First-principles data

Crystal; Space group; Functional; Remark; Result
Cl12FeFr4Sb; P4/mmm, tetragonal; r2SCAN+U+rVV10; -; magnitude of the spin contribution to the iron magnetic moment in the presence of SOC 4.08 Bohr magnetons
intermetallic BaAg; Cmcm, orthorhombic; DFT-r2SCAN; -; "5d-projected local density of states at the Fermi level per eV per barium atom 0.98; 4d-projected local density of states at the Fermi level per eV per silver atom 0.028"
intermetallic Pd6CuGa; P4/mmm, tetragonal; DFT-r2SCAN; elastically unstable; calculated density 11.1 g/cc
intermetallic CuZnGa6; C2/m, monoclinic; DFT-r2SCAN; -; calculated density 6.73 g/cc